Calculated properties

When ZrCo4Ge6(001) surface (I-42m) (4.3 Å thin film) is calculated with r2SCAN, the average nearest-neighbor distance ⟨dNN⟩ is 2.393 angstrom, the film thickness t from the outermost nuclear positions is 3.663 angstrom and the min. internuclear distance is 2.324 angstrom.
When Ag2Cu(110) surface (Fmmm) (7.6 Å thin film) is calculated with PBEsol, the average nearest-neighbor distance ⟨dNN⟩ is 2.636 angstrom, the film thickness t from the outermost nuclear positions is 7.071 angstrom and the min. internuclear distance is 2.382 angstrom.